First-principles data

Compound & Symmetry & Functional & Remark & Mean magnitude of the group velocity on the Fermi surface [10⁵ m/s] \\
\hline
Ba2MgAu & P4/mmm & r2SCAN & doubtful & 3.770 \\
Zr2PdGa & P4/mmm & r2SCAN+SOC & doubtful & 3.970 \\
Sc2PdAu & No. 123 & MS-PBEl & - & 6.146 \\
Hf2RuZn & No. 123 & HSEsol & doubtful & 5.228 \\
V2WRh & No. 123 & PBEsol & doubtful & 2.665 \\
Sr2MgAg & P4/mmm & HSE03+SOC & doubtful & 4.344 \\
RuCuZn2 & No. 166 & optPBE-vdW & - & 4.740 \\
CuInSn2 & No. 123 & PBEsol & doubtful & 9.036 \\
Ra2Sn & No. 225 & SCAN+rVV10 & - & 1.774 \\
In3Te & No. 123 & WC & - & 8.849 \\
WMn2Si & Fm-3m & r2SCAN & - & 2.185 \\
Ba2SrPd & No. 71 & SG4 & doubtful & 2.851 \\
delta-TiH2 & No. 225 & LDA & - & 1.914 \\
AgSnBi & I4mm & PBEsol & doubtful & 8.750 \\
AuSnBi & F-43m & r2SCAN-L & - & 7.306 \\
Mn3Ir & No. 221 & rev-vdW-DF2 & doubtful & 3.303 \\